Calculated properties

A (1-10)-oriented surface of triclinic Li2Cs7Si2O8 [P-1] was studied in PBE, where its work function equals 1.45 eV. The (001) surface of Sc4HgSi4 [Pmmn] (another cut) was studied in r2SCAN, where its work function equals 3.69 eV. A (010)-oriented surface of orthorhombic PdY [Cmcm] was studied in r2SCAN, where its work function equals 2.99 eV. A (110)-oriented surface of cubic GaPtBa [P213] was studied in r2SCAN+rVV10, where its work function equals 2.27 eV.